Simulation summary

## MnPt5 (P4/mmm, #123)
MACE-MPA-0 (machine-learned potential) results
remark: not the ground state
shear modulus (Hill average): 63.93 GPa
Young's modulus (Hill average): 175.7 GPa
elastic constant C11: 333.6 GPa
elastic constant C12: 150.8 GPa
elastic constant C13: 204.7 GPa
elastic constant C33: 304.6 GPa

## ordered Sc0.5In0.5N (Pmm2, #25)
DFT-PBEsol results
shear modulus (Hill average): 115.9 GPa
Young's modulus (Hill average): 290.0 GPa
Poisson's ratio (Hill average): 0.251
longitudinal speed of sound in a polycrystal: 7.287 km/s
transverse speed of sound in a polycrystal: 4.201 km/s

## Ga6P3AsSb2 (P3m1, #156)
PET-OMAD-S (machine-learned potential) results
shear modulus (Hill average): 34.74 GPa
Young's modulus (Hill average): 88.19 GPa
elastic constant C11: 113.5 GPa
elastic constant C12: 40.15 GPa
elastic constant C13: 34.41 GPa
elastic constant C33: 129.3 GPa

## MgY2GeN4 (I-42m, #121)
vdW-DF-cx results
shear modulus (Hill average): 21.84 GPa
Young's modulus (Hill average): 61.02 GPa
elastic constant C11: 168.2 GPa
elastic constant C12: 94.26 GPa
elastic constant C13: 109.4 GPa